{"formula": "Ge2 Ni1 Pd1 (010) surface", "sg": "Pmc2_1, no. 26", "case": "18.0 Å thin film", "xc": "PBEsol", "mean nearest-neighbour (NN) spacing [Å]": 2.395, "film thickness measured between the outermost atomic centers [Å]": 16.75, "shortest interatomic distance d_min [Å]": 2.348}
{"formula": "Si2N2O", "sg": "Cmc21", "case": "(110) surface, 14.1 Å film", "xc": "PBEsol", "mean nearest-neighbour (NN) spacing [Å]": 1.660, "film thickness measured between the outermost atomic centers [Å]": 12.52, "shortest interatomic distance d_min [Å]": 1.607}
{"formula": "Pd1 S1 Se1 (001) surface", "sg": "P2_1/c, no. 14", "case": "11.1 Å thin film", "xc": "PBEsol", "mean nearest-neighbour (NN) spacing [Å]": 2.269, "film thickness measured between the outermost atomic centers [Å]": 9.353, "shortest interatomic distance d_min [Å]": 2.059}
{"formula": "In6 S1 Se2 Te3", "sg": "Cm, no. 8", "case": "two-dimensional structure, 1-layer", "xc": "PBE+D3(BJ)", "mean nearest-neighbour (NN) spacing [Å]": 2.717, "geometric thickness (center to center of the outermost atoms) [Å]": 12.85, "unit-cell edge length a [Å]": 4.200, "lattice parameter b [Å]": 11.59}